Simulation summary

- In2TeSe2 [I41md], (100) surface: r²SCAN+rVV10 surface energy 0.49 J m⁻²
- holmium oxychloride [No. 129]: r2SCAN (remark: 4f moments left out) magnetic moment per atom 0.00 Bohr magnetons per atom
- Pt6SbAsTe2 [R3m]: r²SCAN+D4 ΔE_f -0.30 eV/atom
- Be5SSe4 [No. 156]: r²SCAN+rVV10 shear modulus μ 59 GPa, Young modulus 144 GPa
- aluminum nitride, temperature: 300, grain: 20: Boltzmann equation in the hybrid HSE06 average κ_L at 300 K (HSE06, BTE) 332.98 W/mK, lowest principal lattice thermal conductivity (LTC) at 300 K from an HSE06 phonon BTE calculation 312.06 W/mK, ratio of κ_L along the most conductive direction to that along the least conductive at 300 K (Boltzmann transport, HSE06) 1.10, mean relative phonon linewidth at 300 K (BTE, HSE06) 0.19 %, coherence (tunnelling) conductivity normalised to total κ_L at 300 K (HSE06 + BTE) 0.03 %, κ_l,avg (HSE06, T = 300 K, grain size 20 nm) 36.6 W/mK; vs lab value: thermal conductivity 2.85 W/(cm K), or 285 W/(m K) (2H)
- LiIn4Se5 [R-3m]: r2SCAN shear modulus μ 22 GPa, Young modulus 56 GPa
- CuNb2Zn3 [No. 194]: r2SCAN mean atomic volume 14.4 Å3/atom
- B2P2V4W [No. 64]: PBEsol volumetric mass density 7.63 g/cc, decomposition energy (negative if stable) 130 meV/atom, DOS at E_F 0.72 per eV per atom
- Be2CoTe3 [No. 44]: r²SCAN+rVV10 magnetic moment per atom 0.00 Bohr magnetons per atom
- AuBa6Ir [No. 5]: r2SCAN ΔE_f -0.36 eV/atom
- B2BaIr2 [No. 70]: r2SCAN mean atomic volume 16.1 Å3/atom
- Be2AlPSe2 [Cmc21]: MPB, on r²SCAN with the gap of HSE06 smallest distance between the centers of two waveguides for 450 nm light 474 nm